DFT results

MgAl2O4 spinel (Fd-3m), Rh on Mg's site; DFT-r2SCAN; distance from the Rh atom to its nearest neighbour, O (charge -3) 1.96 Å; displacement of the Rh atom from the lattice site (charge -3) 0.81 Å
bixbyite Sc2O3, Rh-for-Sc substitution, Wyckoff 8a site, 6-fold coordinated by O, mean neighbour distance 2.12 Å; DFT-r2SCAN; distance from the Rh atom to its nearest neighbour, O (charge +3) 1.95 Å; displacement of the Rh atom from the lattice site (charge +3) 0.00 Å; distance from the Rh atom to its nearest neighbour, O (charge +1) 2.01 Å; displacement of the Rh atom from the lattice site (charge +1) 0.00 Å; distance from the Rh atom to its nearest neighbour, O (charge -1) 2.13 Å; displacement of the Rh atom from the lattice site (charge -1) 0.00 Å